* cubic tin [Pm$\bar{3}$m]: PW91 Fermi velocity averaged over the Fermi surface 13.07 10⁵ m/s
* simple cubic antimony, P = 2 GPa: PBEsol Fermi velocity averaged over the Fermi surface 16.33 10⁵ m/s
* rhombohedral EuCdSTe [R3m]: SCAN Fermi velocity averaged over the Fermi surface 1.266 10⁵ m/s, maximum atom-resolved spin moment 6.633 μ_B
* BaHg3 [Pm-3m]: PBEsol (remark: doubtful) Fermi velocity averaged over the Fermi surface 4.290 10⁵ m/s
* 2H-silver: PW91 (remark: doubtful) Fermi velocity averaged over the Fermi surface 13.02 10⁵ m/s
* trigonal Ga$_2$NSb [P3m1]: LDA (VWN) Fermi velocity averaged over the Fermi surface 4.900 10⁵ m/s
* rhombohedral InWO$_2$ [R$\bar{3}$m]: PBE (remark: doubtful) Fermi velocity averaged over the Fermi surface 6.371 10⁵ m/s
* CuNi [P-6m2], at 7.5 GPa: PBE Fermi velocity averaged over the Fermi surface 3.467 10⁵ m/s
* hexagonal CoRu [P6$_3$/mmc]: LDA (remark: doubtful) Fermi velocity averaged over the Fermi surface 2.968 10⁵ m/s
* alpha-manganese telluride, -4.5% strain along [0001], no Poisson relaxation: PW91 Fermi velocity averaged over the Fermi surface 2.714 10⁵ m/s, maximum atom-resolved spin moment 4.149 μ_B; vs experiment: unstrained MnTe (NiAs type, P63/mmc): ordered moment 5 μB (for Mn)
* B2 PdCu [Pm$\bar{3}$m]: PW91 Fermi velocity averaged over the Fermi surface 4.021 10⁵ m/s, G$_H$ 41.87 GPa, polycrystalline Young's modulus (Hill) 115.2 GPa
* CuBiNF [R3m], on the lattice of CuBiNH: rev-vdW-DF2 Fermi velocity averaged over the Fermi surface 2.059 10⁵ m/s
* cubic platinum monobismuthide [Pm$\bar{3}$m]: LDA (remark: doubtful) Fermi velocity averaged over the Fermi surface 9.755 10⁵ m/s
* orthorhombic YbSi [Cmcm], +1.6% strain along [100], no Poisson relaxation: WC (remark: doubtful) Fermi velocity averaged over the Fermi surface 0.683 10⁵ m/s
* hexagonal cobalt(II) selenide [P6$_3$/mmc], -3.6% [0001] uniaxial strain: PBEsol (remark: doubtful) Fermi velocity averaged over the Fermi surface 3.423 10⁵ m/s
* ZrN [P63/mmc]: LDA (remark: doubtful) Fermi velocity averaged over the Fermi surface 4.596 10⁵ m/s
* orthorhombic ZnAg$_3$ [Cmmm]: PBEsol Fermi velocity averaged over the Fermi surface 10.39 10⁵ m/s
* rock-salt niobium nitride, P = 7.5 GPa: WC Fermi velocity averaged over the Fermi surface 8.909 10⁵ m/s
* tetragonal MoNbN$_2$ [P4/mmm]: PBE (remark: doubtful) Fermi velocity averaged over the Fermi surface 5.516 10⁵ m/s
* trigonal In$_2$NAs [P3m1]: PBE (remark: doubtful) Fermi velocity averaged over the Fermi surface 3.728 10⁵ m/s
* hexagonal barium carbide [P6/mmm]: PBEsol Fermi velocity averaged over the Fermi surface 8.912 10⁵ m/s
* hcp Cd [P63/mmc], +2% biaxial strain in the (0001) plane: PBE (remark: doubtful) Fermi velocity averaged over the Fermi surface 11.44 10⁵ m/s, strain energy per atom 4.038 meV atom⁻¹
* cubic Li$_2$InMg [Fm$\bar{3}$m], P = 2 GPa: r2SCAN (remark: doubtful) Fermi velocity averaged over the Fermi surface 10.79 10⁵ m/s
* B2 AgGd [Pm$\bar{3}$m]: LDA Fermi velocity averaged over the Fermi surface 3.517 10⁵ m/s, maximum atom-resolved spin moment 6.782 μ_B
* L12 TiPd$_3$: r2SCAN Fermi velocity averaged over the Fermi surface 2.675 10⁵ m/s
* L12 LuAl3 [Pm-3m], on the lattice of LuGa3: PBE (remark: doubtful) Fermi velocity averaged over the Fermi surface 6.766 10⁵ m/s
* rhombohedral Ba$_2$C [R$\bar{3}$m], same cell size and shape as Ba$_2$N: r2SCAN+D3(BJ) Fermi velocity averaged over the Fermi surface 1.743 10⁵ m/s
* CsCl-type ZrRu: PBEsol (remark: doubtful) Fermi velocity averaged over the Fermi surface 6.331 10⁵ m/s
* tetragonal FeCoPt [I4mm]: PBEsol Fermi velocity averaged over the Fermi surface 2.978 10⁵ m/s, spin polarization around the Fermi energy -55.53 %, maximum atom-resolved spin moment 2.728 μ_B, unscreened plasma energy averaged over polarisation directions 6.011 eV, ab-plane unscreened plasma frequency 6.369 eV, ω$_p$ ∥ c 5.224 eV
* cubic magnesium [Im$\bar{3}$m]: PBEsol (remark: doubtful) Fermi velocity averaged over the Fermi surface 10.99 10⁵ m/s
* rhombohedral PtCrO$_2$ [R$\bar{3}$m], same cell size and shape as PtCoO$_2$: PBEsol (remark: doubtful) Fermi velocity averaged over the Fermi surface 4.467 10⁵ m/s
* hexagonal ordered Zr$_{0.5}$Hf$_{0.5}$N [P$\bar{6}$m2]: r2SCAN+rVV10 (remark: doubtful) Fermi velocity averaged over the Fermi surface 4.813 10⁵ m/s